First-principles data

## TiCu (space group C2/m, monoclinic)
DFT-PBE results
closest interatomic contact involving copper: 2.470 Å